## clean copper (111) surface, reaction RuO4 → RuO3* + O* at a full inhibitor layer of octylphosphonic acid (bound by OctPO3H2 → PC8H18O3* + ½ H2; 5.4 per nm²), slab cell with a surface area of 1.48 nm²
rev-vdW-DF2//r²SCAN+rVV10 results
remark: not checked against measurements; the inhibitors move aside, over an unknown barrier
ΔE$_{rxn}$ (separated reactants → adsorbed products): 1.17 eV

## chlorinated monoclinic HfO2(-111), with 2.3 terminal Cl and 6.9 bridging Cl per nm², reaction Cl* + RuO4 → RuO4Cl* (bound by one of its O in the place of that Cl), 1.31 nm² cell
rev-vdW-DF2//r²SCAN+rVV10 results
remark: not checked against measurements; includes the strain of a crowded layer
ΔE$_{rxn}$ (separated reactants → adsorbed products): 0.65 eV

## bare Mo(110), reaction MoO2Cl2 → MoO2Cl* + Cl* at a full inhibitor layer of 1,3-diisopropylimidazol-2-ylidene (bound by IiPr → C9H15N2* + ½ H2; 2.0 per nm²), less one molecule per cell,, 1.54 nm² cell
optB88-vdW//r²SCAN+rVV10 results
remark: not checked against measurements
ΔE$_{rxn}$ (separated reactants → adsorbed products): -4.88 eV

## clean cobalt (0001) surface, reaction Mo(PhEt)2 → C16H19Mo* + H* (by C-H scission; Mo(PhEt)2 = bis(ethylbenzene)molybdenum), slab cell with a surface area of 1.47 nm²
optB88-vdW//r²SCAN+rVV10 results
remark: not checked against measurements; a structure isn't fully relaxed
ΔE, separated reactants → adsorbed products, annealed surface: -2.01 eV

## O-Co(C$_5$H$_5$)*-modified a-SiO$_2$ (4.1 OH per square nanometre), the chemisorbed product of O-H* + CoCp2 → O-Co(C$_5$H$_5$)* + CpH, reaction Co(C5H5)* + H2 → CoH(C5H5)* + H* (with that H on an atom that held the fragment), slab cell with a surface area of 1.45 nm²
r²SCAN+rVV10 results
remark: not checked against measurements; one patch of a glass that a learned potential made; the precursor's own reaction is doubtful; the slab has a lower form
ΔE$_{rxn}$ (separated reactants → adsorbed products): 0.28 eV

## clean ruthenium (10-10) surface, reaction RuO4 → RuO3* + O*, slab cell with a surface area of 0.92 nm²
r²SCAN+rVV10 results
remark: not checked against measurements; other bonds change too; r2SCAN+rVV10's magnetism here may be an artefact
ΔE$_{rxn}$ (separated reactants → adsorbed products): -7.50 eV

## Si0.5Ge0.5(100)-(2×1), with one H on each dimer atom, reaction Si-H* + MoOCl4 → Si-(MoOCl4·H)*, 1.22 nm² cell
optB88-vdW//r²SCAN+rVV10 results
remark: not checked against measurements; one random arrangement of the alloy
ΔE$_{rxn}$ (separated reactants → adsorbed products): -0.62 eV

## clean (100)-oriented TiN surface, reaction [C2H4S2]H* + Ru(EtCp)2 → [C2H4S2]Ru(EtCp)* + EtCpH (Ru(EtCp)2 = bis(ethylcyclopentadienyl)ruthenium) at a full inhibitor layer of 1,2-ethanedithiol (bound by ethanedithiol → C2H5S2* + ½ H2; 3.4 per nm²), slab cell with a surface area of 1.78 nm²
optB88-vdW//r²SCAN+rVV10 results
remark: not checked against measurements; other bonds change too; the reference layer relaxed to a lower form
ΔE$_{rxn}$ (separated reactants → adsorbed products): 0.27 eV
reaction energy between isolated reactants and isolated products: 0.19 eV

## a-Si$_3$N$_4$ with 4.3 NH$_2$/nm² and 4.3 NH/nm², reaction N-H* + Si(NCO)4 → N-Si(NCO)3* + HNCO, slab cell with a surface area of 1.16 nm²
optB88-vdW//r²SCAN+rVV10 results
remark: not checked against measurements; its edge-sharing tetrahedra may be unusually reactive; one patch of a glass that a learned potential made; the slab has a lower form
ΔE$_{rxn}$ (separated reactants → adsorbed products): -1.53 eV
reaction energy between isolated reactants and isolated products: -0.93 eV
energy required to desorb the gaseous product: 0.61 eV

## rutile SnO$_2$(110) terminated by 4.7 terminal and 4.7 bridging OH groups per nm², reaction O-[C3H9Si]* + Ru(EtCp)2 → O-Ru(EtCp)* + [C3H9Si]EtCp (Ru(EtCp)2 = bis(ethylcyclopentadienyl)ruthenium) at a full inhibitor layer of (dimethylamino)trimethylsilane (bound by SiMe3(NMe2) + H* → SiC3H9* + C2H7N; 2.3 per nm²), less one molecule per cell,, slab cell with a surface area of 1.29 nm²
optB88-vdW//r²SCAN+rVV10 results
remark: not checked against measurements; a product has no bond to the surface, and might desorb; may be too low, as electrons probably enter the slab's coarsely sampled conduction band; other bonds change too; sensitive to the slab's thickness
reaction energy between isolated reactants and isolated products: 3.80 eV

## distorted cubic TaN(100), bare, reaction BuSH → SBu* + H* (by S-H scission, with the H going to the surface's N; BuSH = butanethiol), slab cell with a surface area of 1.54 nm²
optB88-vdW//r²SCAN+rVV10 results
remark: not checked against measurements; a structure isn't fully relaxed; its electronic state is in doubt; the ideal slab's distortion is peculiar to this cell
ΔE$_{rxn}$ (separated reactants → adsorbed products): -1.34 eV

## clean iridium (111) surface, reaction RuCp2 → C10H9Ru* + H* (by C-H scission; RuCp2 = bis(cyclopentadienyl)ruthenium), slab cell with a surface area of 1.02 nm²
optB88-vdW//r²SCAN+rVV10 results
remark: not checked against measurements
ΔE, separated reactants → adsorbed products, annealed surface: -1.80 eV

## clean tungsten (110) surface, reaction MoCl5 → MoCl5* (between the inhibitors) at a full inhibitor layer of FC6H4NH2 (bound by FC6H4NH2 → C6H5NF* + ½ H2; 2.7 per nm²), slab cell with a surface area of 1.48 nm²
optB88-vdW//r²SCAN+rVV10 results
remark: not checked against measurements; the inhibitors move aside, over an unknown barrier
ΔE$_{rxn}$ (separated reactants → adsorbed products): -3.66 eV

## clean (100)-oriented TiC surface, reaction Hf(NMe2)4 → Hf(NMe2)3* + NMe2* (Hf(NMe2)4 = tetrakis(dimethylamido)hafnium), slab cell with a surface area of 1.21 nm²
optB88-vdW//r²SCAN+rVV10 results
remark: not checked against measurements
ΔE, separated reactants → adsorbed products, annealed surface: -2.15 eV

## a-Ta$_2$O$_5$ (4.7 OH/nm²), reaction C2H5O* + H2 → EtOH + H* at a full inhibitor layer of ethanol (bound by EtOH + OH* → C2H5O* + H2O; 4.7 per nm²), slab cell with a surface area of 1.27 nm²
r²SCAN+rVV10 results
remark: this method missed its lab check on layers' densities and losses; one patch of a glass that a learned potential made; the slab has a lower form
ΔE$_{rxn}$ (separated reactants → adsorbed products): 1.16 eV
reaction energy between isolated reactants and isolated products: 1.94 eV
energy required to desorb the gaseous product: 0.78 eV

## a-MoO$_3$ surface (4.1 OH nm⁻²) representing the native oxide of molybdenum, reaction O-H* + MoCl5 → O-MoCl4* + HCl at a full inhibitor layer of bis(dimethylamino)dimethylsilane (bound by SiMe2(NMe2)2 + H* → SiC4H12N* + C2H7N; 2.0 per nm²), slab cell with a surface area of 1.46 nm²
r²SCAN+rVV10 results
remark: not checked against measurements; one patch of a glass that a learned potential made
ΔE$_{rxn}$ (separated reactants → adsorbed products): -0.61 eV
reaction energy between isolated reactants and isolated products: -0.29 eV

## amorphous WO$_3$ with an OH density of 4.1 nm⁻², as a model of native W oxide, reaction O-H* + HfCl4 → O-HfCl3* + HCl at a full inhibitor layer of trimethoxy(propyl)silane (bound by Si(nPr)(OMe)3 + H* → SiC5H13O2* + CH4O; 2.0 per nm²), less one molecule per cell,, slab cell with a surface area of 1.46 nm²
rev-vdW-DF2//r²SCAN+rVV10 results
remark: not checked against measurements; one patch of a glass that a learned potential made; other bonds change too
ΔE$_{rxn}$ (separated reactants → adsorbed products): -0.59 eV
reaction energy between isolated reactants and isolated products: -0.21 eV

## wz-CoO(0001) with 5.7 bridging OH nm⁻², as a model of the native oxide on cobalt, reaction HfCl4 → HfCl3* + Cl* at a full inhibitor layer of butylphosphonic acid (bound by BuPO3H2 → PC4H10O3* + H*; 2.8 per nm²), slab cell with a surface area of 1.40 nm²
rev-vdW-DF2//r²SCAN+rVV10 results
remark: not checked against measurements; other bonds change too; this method nearly closes the oxide's gap
ΔE$_{rxn}$ (separated reactants → adsorbed products): -1.73 eV

## Si(100)-(2×1):NH$_2$,H (one pair per dimer, NH$_2$ confined to one side of the dimer row), reaction N-H* + RuCp2 → N-Ru(C5H5)* + CpH (RuCp2 = bis(cyclopentadienyl)ruthenium), slab cell with a surface area of 1.18 nm²
rev-vdW-DF2//r²SCAN+rVV10 results
remark: not checked against measurements
ΔE$_{rxn}$ (separated reactants → adsorbed products): 1.02 eV
reaction energy between isolated reactants and isolated products: 2.40 eV
annealed-surface reaction energy, separated reactants to separated products: 1.48 eV
energy required to desorb the gaseous product: 1.39 eV

## GaN(0001) with 3/4 ML OH and 1/4 ML H$_2$O on the top-layer Ga atoms, reaction O-H* + RuO4 → O-RuO3(OH)*, slab cell with a surface area of 1.05 nm²
HSE06-D3(BJ)//r²SCAN+rVV10 results
remark: not checked against measurements; other bonds change too; the polar slab has an unscreened field; the slab has a lower form
ΔE, separated reactants → adsorbed products, annealed surface: 0.41 eV

## amorphous TiO2 with 4.1 OH per nm², reaction Ru(acac)2(CO)2 → Ru(acac)2(CO)* + CO (Ru(acac)2(CO)2 = bis(acetylacetonato)dicarbonylruthenium), 1.46 nm² cell
r²SCAN+rVV10 results
remark: not checked against measurements; one patch of a glass that a learned potential made
ΔE$_{rxn}$ (separated reactants → adsorbed products): -0.51 eV
reaction energy between isolated reactants and isolated products: -0.33 eV
energy required to desorb the gaseous product: 0.18 eV

## clean (111) face of CoSi$_2$ exposing a Si-Co-Si triple layer, reaction RuO4 → RuO3* + O* (with further changes of bonds), slab cell with a surface area of 1.10 nm²
rev-vdW-DF2//r²SCAN+rVV10 results
remark: not checked against measurements; other bonds change too
ΔE$_{rxn}$ (separated reactants → adsorbed products): -6.90 eV

## AlN(0001), with NH2 on three in four of the top Al atoms and NH3 on the rest, carrying the product of Mo(C6H6)2 → Mo(C6H6)* + C6H6, reaction Mo(C6H6)* + H2 → MoH(C6H6·H)*, slab cell with a surface area of 1.00 nm²
HSE06-D3(BJ)//r²SCAN+rVV10 results
remark: not checked against measurements; its electronic state is in doubt; the polar slab has an unscreened field; the precursor's own reaction is doubtful
ΔE$_{rxn}$ (separated reactants → adsorbed products): -0.46 eV